Computed values

r²SCAN run on trigonal Ti₃Al₃Si₂C₄ (P3̄m1), neutral Ti-on-Al antisite (6-fold site), 48-atom host supercell finished: avg. 1NN radial relaxation around the defect (+ outward, − inward) = -0.004 Å
GGA-PBEsol run on trigonal Cs₂SrMnBr₆ (P3̄m1), (101̄0) slab, 13.3-Å-thick slab finished: ionization energy = 4.75 eV
PBEsol+D3 run on Rb3MgH5 (I4/mcm), K substituting for Rb (8-fold site), 1 in 12 (remark: doubtful: it includes the strain energy of another functional's geometry) finished: substitutional energy = 0.04 eV
GGA-PBEsol run on hexagonal BaHfAs₂ (P6₃/mmc) finished: compression modulus = 70 GPa
DFT-LDA run on monoclinic Na₂CS₃ (sodium thiocarbonate) (C2/c), Zn-on-Na substitution, site fraction 1/12 finished: theoretical largest energy gap near the Fermi level = 1.025 eV, theoretical energy gap between occupied and unoccupied states = 0.000 eV
GGA-PBEsol run on Ba4Bi2S (C2/m), (110) surface, 8.9 Å film finished: conduction band minimum below the vacuum level = 2.21 eV
HISS run on ZrGe₃, (001) slab, t ≈ 10 Å, outermost Zr atoms replaced with Y (remark: doubtful: this k-mesh is coarse for a metal) finished: WF = 4.06 eV
GGA-PBEsol run on triclinic Co₃Cu₃Al₈ (P1̄) (remark: doubtful: it relaxed to a cell whose proportions differ from the given one's by over 8%) finished: near-Fermi-level density of states (DOS, window half-width ≈ 0.4 eV) = 0.378 states/eV per atom